Calculated properties

* Gd2ICl5 (Amm2): r2SCAN B_0 17 GPa
* tetragonal CuIn3Sb2Te2 (P-4m2): r2SCAN net spin moment 0.0 μB/atom
* tetragonal CdF2 (P4_2/mnm): r2SCAN0, of the electrons alone, at long wavelengths linear birefringence 0.036, refractive index 1.492 [measured: CdF2 (C1 (fluorite), Fm-3m): refractive index 1.56 (at 589 nm)]
* cubic Rh2FeAl (Fm-3m), (211) surface: r2SCAN work function φ 4.3 eV
* double perovskite Ba2MgMoO6: r2SCAN+U static k value 23
* hexagonal SrPd2Zn3 (P6/mmm): r2SCAN+rVV10 calculated band-gap energy 0.0 eV
* monoclinic ScOF, wavelength: 193, thickness: 2000, diameter: 50, bias: 3, gap: HSE06, bands: semilocal, electron mobility: 2, hole mobility: 1.5: a photodiode's simulation (drift-diffusion from r2SCAN and HSE06, with an input set by hand) (remark: with an input set by hand; for evenly absorbed light, since the calculation absorbs none) PD bandwidth 0.21 GHz, saturation photocurrent density 83.3 A/cm²
* brownmillerite Sr2In2O5 (Ima2): r2SCAN+rVV10 modulus of rigidity 46 GPa, Young's modulus E 122 GPa
* monoclinic ordered ZnSnSb0.5P1.5 (C2), (110) surface: r2SCAN (remark: may be polar) surface energy γ 0.7 J m-2
* rhombohedral Hf2FeAl3 (R-3m): r2SCAN B_0 132 GPa
* orthorhombic SrAg4Ge2 (Cmmm), (150) surface: r2SCAN work function φ 3.8 eV
* monoclinic MgSi16O32 (P2/m): r2SCAN B_0 20 GPa
* rhombohedral NaInSe2 (R-3m): G0W0@r2SCAN p-type Fermi surface complexity factor N_v*K* from G0W0 1.8, G0W0 hole effective mass along the lightest direction 0.63 m₀, G₀W₀ quasiparticle hole mass in the direction of largest mass 4.39 m₀, assured G₀W₀ valence-band complexity factor 1.4, assured valence-band density of states effective mass in the G0W0 approximation 1.15 m₀
* tetragonal As2O5 (P4_12_12), (100) surface, another cut of the same face: r2SCAN+rVV10 surface energy γ 1.0 J m-2
* monoclinic Bi2MnScO6 (C2/c): Boltzmann equation in r2SCAN (remark: without scattering by spins) r2SCAN Boltzmann-transport lattice thermal conductivity anisotropy (highest/lowest direction) at 300 K 1.35, worst-direction phonon thermal conductivity k_ph at 300 K (Boltzmann transport, r2SCAN) 1.92 W/mK, r2SCAN BTE lattice thermal conductivity at 300 K, averaged over x, y and z 2.30 W/mK
* cubic CaCu3Fe2Sb2O12 (Pn-3): r2SCAN+U heat of formation -1.6 eV atom⁻¹